SevenNet-0 (machine-learned potential) gives AgCuCdSiSe4 in I-4, No. 82 (under uniaxial strain of +3.6% in the [110] direction) a volume per atom of 24.9 Å^3/atom. SG4 gives ordered HgSe0.75S0.25 in Amm2, No. 38 (under 4 GPa) a volume per atom of 27.5 Å^3/atom. PBEsol gives Cd3Zn4Se7 in R3m, No. 160 a c13 of 38.85 GPa, a c33 of 105.3 GPa, a c44 of 17.90 GPa, a Poisson's ratio (Voigt–Reuss–Hill average) of 0.338, a longitudinal sound speed in the polycrystalline material of 3.943 km/s and a transverse wave speed c_T in a polycrystalline solid of 1.953 km/s. DD-r2SCANH predicts that SrCa5P3At3 in Cm, No. 8 has a calculated min. direct gap of 3.270 eV. r²SCAN gives LaIr in P63/mmc, No. 194 a density of electronic states g(E) within roughly 0.2 eV on either side of the Fermi level of 0.351 states/eV per atom and a Fermi-surface average of v_F of 4.855 10⁵ m/s. HISS+SOC predicts that Al2ZnGeO6 in R3, No. 146 has a volume per atom of 8.9 Å^3/atom. PBEsol gives ZrNiCuAl in P63mc, No. 186 (remark: without LO-TO splitting) an ω_max(Γ) of 340 cm⁻¹. r²SCAN gives Zn3TeS2 in I212121, No. 24 a volume per atom of 20.3 Å^3/atom.